Calculated properties

The etch step (*O)2SiF2 + HCl(g) → (*O)SiClF2 + *OH (HCl breaking the Si-O back bond; once the site has reacted with 1 HF) on (101) surface of α-cristobalite SiO2 with 4.9 fluorine atoms per square nanometer (1.63 nm² surface cell) was studied in HSE06-D3(BJ)//r2SCAN+rVV10 (remark: not checked against measurements), where its E_ads of the reactant (negative if bound) equals -0.20 eV, its energy of reaction (infinitely separated reactants to product) equals 0.38 eV and its reaction energy E_rxn of product formation at the best site located, referenced to infinitely separated reactants equals 0.00 eV.
the reaction CCN* → C2* + N* on Al/Sc-terminated Al3Sc(111) was studied in rev-vdW-DF2 (remark: the surface itself rearranges), where its breaking C-N bond distance at the TS equals 1.90 Å, its transition-state imaginary-mode wavenumber with immobile slab atoms, sign dropped equals 456 cm^-1 and its zero-point energy correction to the forward activation energy equals -0.07 eV.
The (6 -1 1) surface of ruthenium aluminide (RuAl) in Pm-3m (unreconstructed, vicinal to Al-ended (100), lowest-energy edge termination in PBEsol at midway chemical potentials, whose least coordinated atom is Al with 6 neighbours, stoichiometric) was studied in RPBE on rescaled PBEsol geometries (remark: not checked against measurements), where its WF equals 3.62 eV.
the reactant complex of the gas-phase reaction Mo(N(CH3)2)4 + SiH3OH → Mo(N(CH3)2)3(OSiH3) + HN(CH3)2 (singlet; second reactant: a molecular model of a lone silanol, in its smallest model; surface modeled: silica) was studied in PW6B95-D3(BJ)//ωB97X-D3(BJ) (remark: not checked against measurements), where its ΔH_298 with respect to the isolated reactants equals -26.1 kJ mol⁻¹.